Simulation summary

crystal; symmetry; theory; result
Ba4Ag3; R-3m; r²SCAN; formation energy -0.19 eV/atom
MoO5P; P4/n; r²SCAN+U+rVV10; elastic constant (C16) 4.0 GPa